Relaxed structures from a DFT study of B on C's site next to interstitial C in C (Fd-3m)

They can include metastable forms and reference structures, such as a clean host or a free molecule. Learned potentials proposed many of the starting structures, and made any amorphous part.

A periodic cell (BC256, charge -1), relaxed in DD-r2SCAN (17.3% exact exchange):
257
Lattice="-7.0916 7.0916 7.0916 7.0916 -7.0916 7.0916 7.0916 7.0916 -7.0916" pbc="T T T"
C 5.322 7.08 -5.316
C 6.204 4.417 -4.417
C 4.433 6.204 -4.429
C 7.972 6.204 -4.432
C 7.091 3.539 -3.536
C 5.319 5.316 -3.542
C 3.555 7.102 -3.547
C 6.204 2.658 -2.654
C 9.759 2.662 -2.658
C 4.432 4.438 -2.654
C 7.978 4.433 -2.658
C 2.673 6.231 -2.66
C 6.207 6.207 -2.658
C 4.441 7.984 -2.661
C 2.668 9.745 -2.662
C 2.643 2.667 -2.638
C 3.536 1.775 -1.772
C 7.092 1.774 -1.772
C 5.317 3.547 -1.772
C 8.869 3.546 -1.775
C 1.829 3.652 -1.758
C 7.092 5.319 -1.773
C 3.57 5.354 -1.768
C 1.781 7.109 -1.77
C 5.329 7.101 -1.771
C 3.554 8.866 -1.772
C 1.779 10.624 -1.774
C 6.203 0.89 -0.891
C 9.75 0.886 -0.881
C 4.428 2.663 -0.887
C 7.98 2.657 -0.891
C 6.206 4.431 -0.889
C 2.7 4.494 -0.882
C 0.892 6.234 -0.88
C 4.449 6.224 -0.884
C 2.668 7.987 -0.882
C 0.888 9.745 -0.884
C 2.669 11.504 -0.885
C 0.898 13.235 -0.875
C 0.95 2.89 -0.822
C 7.089 0.008 -0.007
C 1.747 1.801 -0.025
C 5.314 1.775 -0.005
C 8.866 1.771 -0.002
C 7.093 3.538 -0.01
C 3.55 3.562 -0.001
C 5.325 5.32 -0.003
C 8.866 5.314 -0.004
C 1.786 5.357 0.014
C 0.002 7.109 0.009
C 3.558 7.106 0.009
C 1.776 8.868 0.004
C -0.002 10.624 0.007
C 1.779 12.38 0.007
C -0.013 14.087 0.047
C 0.014 3.652 0.057
C 6.203 -0.869 0.873
C 9.748 -0.889 0.889
C 0.866 0.883 0.87
C 4.423 0.892 0.878
C 7.978 0.891 0.882
C 11.534 0.878 0.876
C -0.866 2.667 0.871
C 2.652 2.67 0.88
C 6.203 2.656 0.879
C 9.76 2.655 0.878
C 4.436 4.436 0.888
C 7.98 4.414 0.871
C 0.89 4.494 0.928
C -0.888 6.231 0.901
C 2.669 6.226 0.897
C 6.208 6.195 0.882
C 0.89 7.987 0.895
C 4.443 7.984 0.899
C -0.89 9.745 0.896
C 2.662 9.748 0.889
C 0.887 11.504 0.897
C -0.889 13.242 0.922
C 7.096 5.285 1.749
C 3.542 -1.766 1.77
C 10.635 -1.777 1.777
C 7.087 -1.742 1.754
C 1.765 0.003 1.762
C 5.312 0.012 1.764
C 8.866 0.008 1.768
C 0 1.775 1.764
C 3.537 1.779 1.765
C 7.091 1.773 1.767
C 10.648 1.77 1.763
C 5.317 3.539 1.767
C 8.872 3.534 1.763
C 1.771 3.562 1.778
C 3.55 5.325 1.778
C 0.004 5.354 1.798
C -1.775 7.102 1.783
C 1.781 7.106 1.786
C 5.335 7.086 1.779
C 0 8.866 1.782
C 3.552 8.879 1.78
C -1.78 10.626 1.785
C 1.774 10.632 1.78
C -0.004 12.381 1.794
C 6.203 -2.603 2.627
C 6.204 4.411 2.649
C 7.987 6.139 2.623
C 9.747 -2.653 2.665
C 2.652 -2.65 2.662
C 4.424 -0.868 2.652
C 7.98 -0.864 2.651
C -0.886 0.885 2.655
C 2.65 0.892 2.651
C 6.201 0.894 2.653
C 9.759 0.89 2.653
C -2.649 2.656 2.651
C 0.885 2.663 2.656
C 4.426 2.658 2.654
C 7.982 2.653 2.653
C -0.882 4.438 2.66
C 2.66 4.436 2.664
C 9.762 4.413 2.653
C -2.657 6.204 2.661
C 0.888 6.224 2.677
C 4.438 6.202 2.666
C -0.888 7.984 2.669
C 2.671 7.984 2.671
C -2.668 9.747 2.67
C 0.889 9.749 2.668
C 3.54 -3.527 3.541
C 7.089 -3.435 3.507
C 1.767 -1.765 3.545
C 5.309 -1.738 3.536
C 8.877 -1.734 3.542
C -0.002 0.001 3.544
C 3.536 0.012 3.54
C 7.091 0.016 3.541
C -1.766 1.773 3.542
C 1.767 1.775 3.542
C 5.313 1.774 3.541
C 8.871 1.773 3.541
C -3.534 3.535 3.54
C 0 3.547 3.545
C 3.539 3.539 3.545
C 7.093 3.531 3.54
C -1.77 5.316 3.547
C 5.311 5.286 3.539
C 8.879 5.281 3.534
C 7.108 6.981 3.482
C -3.544 7.08 3.55
C 10.627 -3.545 3.554
C 1.769 5.32 3.553
C 0.001 7.101 3.557
C 3.551 7.086 3.563
C -1.778 8.865 3.553
C 1.78 8.866 3.553
C 6.179 -4.184 4.407
C 4.399 -2.603 4.431
C 7.999 -2.586 4.419
C 2.645 -0.869 4.431
C 6.201 -0.86 4.429
C 0.881 0.89 4.431
C 4.425 0.894 4.429
C 7.981 0.895 4.43
C -0.882 2.658 4.432
C 2.651 2.656 4.431
C 6.202 2.653 4.43
C -2.645 4.417 4.432
C 0.883 4.431 4.433
C 4.421 4.411 4.432
C 7.983 4.407 4.428
C -4.397 6.15 4.43
C 6.19 6.14 4.418
C -0.886 6.207 4.435
C 2.654 6.195 4.436
C -2.665 7.977 4.434
C 0.889 7.982 4.439
C 4.427 7.946 4.475
C 7.112 -4.666 5.34
C 5.279 -3.435 5.317
C 3.526 -1.742 5.315
C 7.094 -1.728 5.322
C 1.765 0.008 5.317
C 5.313 0.016 5.319
C 0 1.774 5.32
C 3.539 1.773 5.319
C 7.091 1.774 5.319
C -1.764 3.539 5.319
C 1.762 3.538 5.321
C 5.312 3.531 5.321
C -3.525 5.29 5.316
C -0.001 5.319 5.32
C 3.521 5.285 5.324
C 7.09 5.278 5.318
C -5.273 6.996 5.307
C 5.254 6.981 5.336
C -1.776 7.093 5.318
C 1.774 7.09 5.322
C 3.55 8.855 5.325
C 4.449 -4.425 6.184
C 2.661 -2.655 6.2
C 6.191 -2.586 6.227
C 0.886 -0.886 6.204
C 4.423 -0.864 6.208
C -0.881 0.89 6.208
C 2.654 0.891 6.206
C 6.202 0.895 6.209
C -2.651 2.657 6.209
C 0.881 2.657 6.208
C 4.425 2.653 6.21
C -0.886 4.433 6.206
C 2.643 4.414 6.208
C 6.2 4.407 6.211
C 4.395 6.139 6.215
C -2.66 6.204 6.2
C 0.885 6.206 6.206
C 6.148 7.755 6.248
C -4.449 7.975 6.186
C 5.348 -5.34 7.058
C 3.558 -3.546 7.085
C 5.314 -1.734 7.105
C 0.003 -0.002 7.093
C 3.54 0.008 7.094
C -1.767 1.775 7.099
C 1.77 1.771 7.094
C 5.313 1.773 7.099
C -3.54 3.541 7.094
C -0.003 3.546 7.097
C 3.535 3.534 7.1
C -1.775 5.327 7.086
C 1.768 5.314 7.094
C 5.306 5.281 7.107
C -3.557 7.094 7.085
C 3.541 7.077 7.091
C 4.437 -2.653 7.975
C 2.661 -0.889 7.976
C 0.892 0.886 7.978
C 4.425 0.89 7.987
C -0.886 2.662 7.987
C 2.65 2.655 7.988
C -2.658 4.442 7.972
C 0.881 4.437 7.981
C 4.425 4.413 7.99
C -4.438 6.203 7.974
C 5.326 -3.545 8.855
C 3.549 -1.777 8.863
C 1.772 -0.015 8.861
C 0.005 1.764 8.87
C 3.535 1.77 8.876
C 1.766 3.545 8.877
C -1.778 3.565 8.86
C -0.844 0.854 9.747
C -2.668 2.689 9.743
C 2.648 0.878 9.762
C 0.865 2.666 9.768
B -1.736 1.792 10.675
C 1.739 1.752 10.668
C 0.928 0.663 11.467
C -0.009 1.135 12.402

A periodic cell (BC256, charge -1), relaxed in r2SCAN:
257
Lattice="-7.1201 7.1201 7.1201 7.1201 -7.1201 7.1201 7.1201 7.1201 -7.1201" pbc="T T T"
C 5.343 7.108 -5.338
C 6.229 4.435 -4.435
C 4.45 6.229 -4.447
C 8.004 6.229 -4.45
C 7.119 3.554 -3.551
C 5.34 5.337 -3.556
C 3.569 7.13 -3.561
C 6.229 2.668 -2.665
C 9.798 2.672 -2.669
C 4.45 4.456 -2.665
C 8.01 4.451 -2.669
C 6.232 6.232 -2.669
C 2.684 6.256 -2.671
C 4.459 8.016 -2.671
C 2.678 9.784 -2.673
C 2.653 2.678 -2.648
C 3.55 1.782 -1.779
C 7.12 1.781 -1.779
C 5.338 3.561 -1.779
C 8.904 3.56 -1.782
C 1.836 3.667 -1.765
C 7.121 5.34 -1.78
C 3.585 5.375 -1.775
C 1.788 7.138 -1.777
C 5.35 7.129 -1.778
C 3.569 8.902 -1.779
C 1.786 10.666 -1.781
C 6.228 0.893 -0.894
C 9.789 0.89 -0.884
C 4.446 2.674 -0.89
C 8.012 2.668 -0.894
C 6.23 4.449 -0.893
C 2.711 4.512 -0.886
C 4.466 6.249 -0.888
C 0.896 6.259 -0.883
C 2.678 8.019 -0.885
C 0.891 9.784 -0.888
C 2.68 11.55 -0.888
C 0.901 13.287 -0.878
C 0.952 2.902 -0.827
C 7.118 0.008 -0.007
C 1.754 1.808 -0.025
C 5.335 1.782 -0.005
C 8.901 1.778 -0.002
C 3.565 3.576 -0.001
C 7.122 3.552 -0.01
C 5.346 5.342 -0.002
C 8.902 5.336 -0.004
C 1.793 5.379 0.014
C 0.002 7.138 0.009
C 3.573 7.134 0.009
C 1.783 8.904 0.004
C -0.002 10.666 0.007
C 1.786 12.429 0.006
C -0.013 14.144 0.047
C 0.014 3.667 0.057
C 6.228 -0.872 0.877
C 9.787 -0.893 0.893
C 0.87 0.887 0.874
C 4.441 0.896 0.882
C 8.01 0.895 0.885
C 11.58 0.882 0.88
C -0.869 2.678 0.874
C 2.663 2.681 0.884
C 6.228 2.667 0.883
C 9.799 2.666 0.882
C 8.012 4.432 0.875
C 0.893 4.512 0.931
C 4.454 4.454 0.891
C 6.233 6.22 0.885
C -0.892 6.256 0.905
C 2.68 6.251 0.901
C 0.894 8.019 0.899
C 4.461 8.016 0.902
C -0.893 9.784 0.899
C 2.672 9.787 0.893
C 0.891 11.55 0.901
C -0.893 13.295 0.926
C 3.556 -1.773 1.777
C 10.678 -1.784 1.785
C 7.116 -1.749 1.761
C 1.772 0.003 1.769
C 5.333 0.012 1.771
C 8.902 0.008 1.775
C 0 1.782 1.771
C 3.551 1.786 1.772
C 7.119 1.78 1.774
C 10.691 1.777 1.77
C 8.907 3.548 1.77
C 1.778 3.576 1.786
C 5.339 3.553 1.774
C 3.564 5.346 1.785
C 7.125 5.306 1.756
C 0.004 5.375 1.805
C -1.782 7.13 1.79
C 1.788 7.134 1.793
C 5.356 7.115 1.786
C 0 8.902 1.789
C 3.567 8.915 1.788
C -1.787 10.669 1.792
C 1.781 10.675 1.787
C -0.004 12.431 1.801
C 6.228 -2.614 2.637
C 8.019 6.164 2.634
C 2.663 -2.661 2.673
C 9.786 -2.664 2.676
C 4.442 -0.872 2.663
C 8.013 -0.867 2.661
C -0.889 0.889 2.666
C 2.661 0.896 2.662
C 6.226 0.898 2.664
C 9.798 0.894 2.664
C -2.66 2.666 2.662
C 0.889 2.674 2.666
C 4.443 2.668 2.664
C 8.014 2.664 2.663
C 6.229 4.429 2.66
C 9.801 4.431 2.663
C -0.886 4.456 2.671
C 2.67 4.454 2.674
C -2.668 6.229 2.671
C 0.891 6.249 2.687
C 4.455 6.227 2.676
C -0.892 8.016 2.68
C 2.681 8.016 2.682
C -2.679 9.786 2.681
C 0.893 9.788 2.679
C 7.117 -3.449 3.521
C 8.914 5.302 3.548
C 7.136 7.009 3.496
C 10.67 -3.559 3.568
C 3.554 -3.542 3.555
C 1.774 -1.772 3.559
C 5.33 -1.745 3.551
C 8.912 -1.741 3.556
C -0.002 0.001 3.558
C 3.55 0.012 3.554
C 7.119 0.016 3.555
C -1.773 1.78 3.556
C 1.774 1.782 3.556
C 5.335 1.782 3.555
C 8.906 1.78 3.555
C -3.548 3.549 3.554
C 7.121 3.545 3.554
C 0 3.561 3.559
C 3.553 3.553 3.559
C -1.777 5.337 3.561
C 1.777 5.342 3.567
C 5.333 5.307 3.553
C -3.558 7.108 3.564
C 0.002 7.129 3.571
C 3.565 7.115 3.577
C -1.785 8.9 3.567
C 1.787 8.902 3.567
C 6.205 -4.203 4.425
C 4.417 -2.614 4.449
C 8.031 -2.596 4.437
C 2.656 -0.872 4.449
C 6.226 -0.863 4.447
C 0.885 0.893 4.449
C 4.443 0.898 4.447
C 8.013 0.898 4.448
C -0.885 2.668 4.449
C 2.662 2.667 4.449
C 6.227 2.664 4.448
C -2.656 4.435 4.45
C 4.439 4.429 4.449
C 8.015 4.424 4.446
C -4.415 6.175 4.448
C 6.215 6.164 4.436
C 0.887 4.449 4.451
C -0.89 6.232 4.453
C 2.665 6.22 4.454
C -2.675 8.009 4.452
C 0.892 8.014 4.456
C 4.445 7.979 4.492
C 5.3 -3.449 5.338
C 3.541 -1.749 5.336
C 7.122 -1.734 5.343
C 1.772 0.008 5.339
C 5.334 0.016 5.34
C 0 1.781 5.341
C 3.553 1.78 5.34
C 7.119 1.781 5.34
C 5.333 3.545 5.342
C -1.771 3.554 5.34
C 1.77 3.552 5.343
C -3.54 5.311 5.337
C -0.001 5.34 5.342
C 3.536 5.306 5.346
C 7.118 5.299 5.339
C -5.294 7.024 5.328
C -1.783 7.121 5.339
C 1.781 7.119 5.344
C 3.565 8.891 5.346
C 7.14 -4.685 5.361
C 5.275 7.009 5.357
C 4.466 -4.443 6.209
C 2.672 -2.666 6.225
C 0.89 -0.889 6.229
C 4.44 -0.867 6.233
C -0.884 0.893 6.233
C 2.664 0.895 6.231
C 6.227 0.898 6.234
C -2.662 2.668 6.234
C 0.885 2.668 6.233
C 4.443 2.664 6.234
C 2.654 4.432 6.233
C 6.225 4.424 6.236
C -0.889 4.451 6.231
C -2.671 6.229 6.225
C 0.888 6.231 6.23
C 4.413 6.164 6.239
C -4.467 8.007 6.211
C 6.216 -2.596 6.252
C 6.174 7.786 6.272
C 5.369 -5.361 7.087
C 3.572 -3.561 7.114
C 5.335 -1.741 7.133
C 0.003 -0.002 7.121
C 3.554 0.008 7.122
C -1.774 1.782 7.128
C 1.777 1.778 7.122
C 5.334 1.78 7.127
C 3.549 3.548 7.128
C -3.554 3.555 7.122
C -0.003 3.56 7.125
C -1.782 5.348 7.115
C 1.775 5.336 7.122
C 5.327 5.302 7.135
C -3.572 7.123 7.113
C 3.555 7.105 7.12
C 4.455 -2.664 8.007
C 2.672 -0.893 8.008
C 0.895 0.89 8.01
C 4.443 0.894 8.019
C -0.89 2.672 8.019
C 2.661 2.666 8.02
C 4.442 4.431 8.021
C -2.668 4.459 8.004
C 0.884 4.454 8.013
C -4.455 6.228 8.006
C 5.347 -3.559 8.89
C 3.564 -1.784 8.898
C 1.779 -0.015 8.896
C 0.005 1.77 8.905
C 3.549 1.777 8.912
C -1.786 3.579 8.895
C 1.773 3.559 8.913
C -0.849 0.859 9.786
C 2.659 0.882 9.801
C -2.678 2.699 9.783
C 0.868 2.677 9.807
B -1.743 1.798 10.718
C 1.746 1.759 10.71
C 0.931 0.666 11.515
C -0.009 1.14 12.452
